Compound & System & Method & Remark & Result \\
\hline
hydroxylated β-Ga2O3(010), with 5.8 terminal OH and 5.8 bridging OH per nm² & etch step *Ga + *OH + HF(g) + H2O(g) → *Ga-F + H2O(g) + H2O(g) (HF turning OH into H2O, with H2O as the proton's relay), 1.37 nm² cell & r2SCAN+rVV10 & not checked against measurements; a better way to the gas may need less & combined desorption energy of the two volatile products 2.11 eV \\
GaN(0001), with NH2 on three in four of the top Ga atoms and NH3 on the rest & etch step *Ga + *NH2 + HF(g) + H2O(g) → *Ga-F + H2O(g) + NH3(g) (HF turning NH2 into NH3, with H2O as the proton's relay), 1.05 nm² cell & HSE06-D3(BJ)//r2SCAN+rVV10 & not checked against measurements; includes a rearrangement after desorption; the polar slab has an unscreened field & desorption energy (E$_{des}$) of both product molecules -1.12 eV \\
OH-covered amorphous SiO$_{2}$ (4.1 nm⁻²) & etch step (*O)SiF3 + HF(g) + NH3(g) → *OH + NH3(g) + SiF4(g) (HF breaking the last Si-O back bond, with NH3 as the proton's relay; once the site has reacted with 1 HF), 1.45 nm² cell, Si site starting with 1.56, 1.57 and 1.57 Å bonds to F and one 1.59 Å bond to O & r2SCAN+rVV10 & not checked against measurements; a better way to the gas may need less; one patch of a glass that a learned potential made; one site of one small amorphous model; the product is barely a minimum; the surface is metastable, as it has a lower form & desorption energy (E$_{des}$) of both product molecules 1.19 eV \\
hydroxylated α-Al2O3(0001), with 15.3 bridging OH per nm² & etch step *Al + *OH + HF(g) + H2O(g) → *Al-F + H2O(g) + H2O(g) (HF turning OH into H2O, with H2O as the proton's relay), 1.37 nm² cell & RPBE//r2SCAN+rVV10 & not checked against measurements; a better way to the gas may need less; a surface atom is also pulled from its site & desorption energy (E$_{des}$) of both product molecules 0.60 eV \\